{"formula": "ordered BeSe0.5S0.5", "sg": "No. 122", "xc": "DFT-r2SCAN", "first-order pressure coefficient of the electronic gap [meV/GPa]": -22.3, "calculated band gap volume deformation potential [eV]": 1.96, "calculated dE_g^dir/d ln V [eV]": 1.96, "inverse volume compressibility [GPa]": 88.1}
{"formula": "TiSnF6", "sg": "No. 12", "xc": "DFT-r2SCAN", "first-order pressure coefficient of the electronic gap [meV/GPa]": -173, "calculated band gap volume deformation potential [eV]": 1.33, "calculated dE_g^dir/d ln V [eV]": 0.99, "inverse volume compressibility [GPa]": 7.7}
{"formula": "C12H16Cl4N2O6Pd", "sg": "No. 2", "xc": "r2SCAN+rVV10", "first-order pressure coefficient of the electronic gap [meV/GPa]": 35.8, "calculated band gap volume deformation potential [eV]": -0.54, "calculated dE_g^dir/d ln V [eV]": -0.64, "inverse volume compressibility [GPa]": 15.2}
{"formula": "Ag2PdF7", "sg": "No. 15", "xc": "DFT-r2SCAN", "first-order pressure coefficient of the electronic gap [meV/GPa]": -8.8, "calculated band gap volume deformation potential [eV]": 0.09, "calculated dE_g^dir/d ln V [eV]": -0.29, "logarithmic derivative of the magnetic moment with respect to volume": -0.07, "inverse volume compressibility [GPa]": 10.0}